First-principles data

DFT-LDA gives trigonal Hf4S2Se5Te [P3m1, trigonal] a calculated bandgap energy of 0.00 eV. HISS gives perovskite KZnF3 (P = 10 GPa) a calculated bandgap energy of 7.78 eV. r2SCAN meta-GGA predicts that Co2N [Pnnm] has a maximum first-shell bond length around cobalt of 1.880 Å. HISS+SOC predicts that SnPb5S2Te4 [Cm] has a calculated bandgap energy of 0.56 eV.